DFT results

Crystal  Space group  System  Functional  Remark  Result
CrHfZr4N6  C2/m  -  DFT (r2SCAN)  -  longitudinal sound velocity v_l (polycrystalline) 6.404 km/s; polycrystalline shear wave velocity 3.692 km/s; Debye characteristic temperature from elastic data 520.1 K
C9H8INO2S  P-1  6 GPa  rVV10  doubtful: the cell isn't fully relaxed  lowest optical phonon frequency at Γ (imaginary shown as negative) 59.85 cm⁻¹
NpPt2Ge2  I4/mmm  -  hybrid DFT (HSE06)  not the ground state; doubtful: it relaxed to a cell whose proportions differ from the given one's by over 8%  atomic volume 19.0 Å³ per atom
Sc3C2Ge  P63/mmc  -2.25% biaxial strain in the (11-20) plane, other dimensions held  MACE-MPA-0 (machine-learned potential)  -  energy relative to the unstrained structure 13.94 meV/atom; mean in-plane normal stress in the tension-positive convention -6.822 GPa
Sn3GeSe4  R3m  -  PET-MAD-S 1.6 (machine-learned potential)  -  Hill-averaged shear modulus G_H 9.58 GPa; E_VRH 23.27 GPa; C11 29.52 GPa; C12 4.86 GPa; C13 9.67 GPa; C33 16.88 GPa
C3H6S  P21/c  -  rVV10  -  atomic volume 9.8 Å³ per atom
In2CoFe4  R-3m  -  DFT (LDA)  -  net magnetization 1.37 μB per atom
Cd3ZnSe4  P-43m  -  PBEsol+D3  -  orientationally averaged effective hole mass (harmonic average) 0.147 m₀